Computed values

| crystal | system | functional | remark | result |
|---|---|---|---|---|
| monoclinic ZrO2 | N at the O position (NO), lowest-energy structure taken separately for each charge | r2SCAN meta-GGA | not checked against measurements | transition level above valence band (+4/+2) 0.68 eV; pressure coefficient of the transition level's height above the valence band (+4/+2) -18 meV/GPa; pressure coefficient of the transition level's depth below the conduction band (+4/+2) 19 meV/GPa |
| baddeleyite-type HfO2 | Hg at the Hf position (HgHf), total magnetic moment 1 μB for q = -3 and 0 μB for q = -4, metastable configuration at q = -4 | HISS | one charge is never the lowest (negative U); this method missed its lab check | transition level above valence band (-3/-4) 5.77 eV; transition level below conduction band (-3/-4) 0.80 eV |
| one N atom replacing one O atom in a-Ga2O3 | Ga–O bond distances of 1.82, 1.84 and 1.89 Å at this oxygen site before the defect is introduced | r2SCAN meta-GGA | a learned potential made the glass; not checked against measurements, and a related check on crystals missed; one site in one model | transition level above valence band (+1/-1) 1.30 eV |
| α-GeTe | Ti at the Ge position (TiGe) | r2SCAN+rVV10 with HSE06 band edges | spin-orbit coupling matters here, and is left out; less sure for a partly filled d or f shell; this method missed its lab check | transition level above valence band (+1/0) 0.34 eV; transition level below conduction band (+1/0) 0.38 eV |